GGA-PBEsol gives the (0001) surface plane of ordered Si₀.₅Ge₀.₅ in #187 (12.9 Å film, hydrogen-capped) a conduction band minimum below the vacuum level of 3.74 eV. r2SCAN+D3(BJ)-ATM gives the (11-20) surface of YZnAsO in R-3m (9.8 Å film) a conduction band minimum below the vacuum level of 2.83 eV. BEEF-vdW predicts that the (100) surface plane of ordered Sn₀.₂₅Ge₀.₇₅ in #5 (4.2 Å film, hydrogen-capped) has a conduction band minimum below the vacuum level of 3.51 eV. As measured, SnO (P4/nmm) has an electron affinity of 3.8 eV (printed film about 4 nm thick, UPS). r2SCAN+SOC gives a nanosheet of tin(II) oxide in #29 (1 layer) a conduction band minimum below the vacuum level of 2.61 eV. HISS+SOC predicts that the (010) surface of In2Ga3P4As in Cm (4.0 Å film) has a conduction band minimum below the vacuum level of 3.41 eV. HSE06@PBE gives the (001) surface plane of tetragonal caesium perrhenate in #141 (11.0 Å film) a conduction band minimum below the vacuum level of 2.67 eV. GGA-PBEsol predicts that the (100) surface of Al5P3As2 in C2 (17.6 Å film) has a conduction band minimum below the vacuum level of 4.68 eV. HISS predicts that the (11-20) surface of InAl4As4Sb in R3m (4.1 Å film) has a conduction band minimum below the vacuum level of 3.48 eV. r²SCAN gives the (101) surface plane of MgIn₂Po₄ in #121 (5.7 Å film) a conduction band minimum below the vacuum level of 4.29 eV. HSE predicts that the (0001) surface of La3Co3Sb in P63/m (4.2 Å film) (remark: doubtful) has a conduction band minimum below the vacuum level of 2.55 eV. HSE gives a (112̄0) thin film of Ca₂SF₂ (about 10 Å thick (on the ordered crystal's own axes), with Pb for the outermost Ca) a conduction band minimum below the vacuum level of 2.33 eV. DFT-LDA gives the (010) surface plane of InGa₂AsSb₂ in #8 (8.6 Å film) a conduction band minimum below the vacuum level of 3.98 eV. HSE gives the (101) surface plane of Rb₂Hg₂SnI₄ in #139 (18.8 Å film) a conduction band minimum below the vacuum level of 4.00 eV. DFT-LDA predicts that the (100) surface plane of BeZn₃S₄ in #121 (10.5 Å film) has a conduction band minimum below the vacuum level of 5.31 eV. HSE predicts that the (10-10) surface of Zn3Se2Te in P63mc (10.6 Å film) has a conduction band minimum below the vacuum level of 3.49 eV. vdW-DF3-opt2 gives the (001) surface plane of Ge₂Si in #10 (9.7 Å film, hydrogen-capped) a conduction band minimum below the vacuum level of 3.97 eV. HSE predicts that the (010) surface plane of SrAuSbSe₃ in #11 (8.0 Å film) has a conduction band minimum below the vacuum level of 3.85 eV. HSE06+D3(BJ) gives a nanosheet of thorium nitride iodide in #129 (2 layers) a conduction band minimum below the vacuum level of 2.76 eV. HSE predicts that the (112̄0) surface plane of ordered In₀.₅Al₀.₅As in #156 (16.6 Å film) has a conduction band minimum below the vacuum level of 3.68 eV. rev-vdW-DF2 gives a nanosheet of As₅P in #39 (2 layers) (remark: doubtful) a conduction band minimum below the vacuum level of 4.23 eV. HSE gives the (010) surface plane of calcium metavanadate in #15 (9.8 Å film) a conduction band minimum below the vacuum level of 4.09 eV. GGA-PBEsol predicts that the (110) surface plane of thallium hexafluorogermanate in #225 (6.0 Å film) has a conduction band minimum below the vacuum level of 2.98 eV. HSE gives the (010) surface of SrAgBiSe3 in P21/m (8.4 Å film) a conduction band minimum below the vacuum level of 3.63 eV. AM05 predicts that the (010) surface plane of ordered Mg₀.₂Hg₀.₈Te in #160 (9.2 Å film) has a conduction band minimum below the vacuum level of 3.90 eV. r2SCAN+D3(BJ)-ATM gives the (112̄0) surface plane of ordered Mg₀.₂Cd₀.₄Zn₀.₄Se in #160 (8.3 Å film) a conduction band minimum below the vacuum level of 3.85 eV. PBE0@PBE gives the (010) surface plane of RbK₂Cl₃ in #71 (9.5 Å film) a conduction band minimum below the vacuum level of 0.70 eV. HSE03 gives a nanosheet of ordered In₀.₅Ga₀.₅S in #8 (1 layer) (remark: doubtful) a conduction band minimum below the vacuum level of 3.39 eV. optPBE-vdW gives the neutral Te vacancy (next to 3 Pb) in a sheet of PbZnTe₂ (36-atom cell) (remark: doubtful) a conduction band minimum below the vacuum level of 4.62 eV. r²SCAN gives the (110) surface of SrSbS2I in P21/m (8.4 Å film) a conduction band minimum below the vacuum level of 3.85 eV. HSEsol gives a (11-20) film of NaAcTe2 (about 9 Å thick ({110} on the underlying cubic axes)) a conduction band minimum below the vacuum level of 2.62 eV. HSE gives the (110) surface plane of BaSn₂O₃ in #15 (15.0 Å film) a conduction band minimum below the vacuum level of 3.00 eV. HISS predicts that the (100) surface plane of ordered Ga₀.₂Al₀.₈As₀.₆Sb₀.₄ in #119 (4.2 Å film) has a conduction band minimum below the vacuum level of 3.52 eV.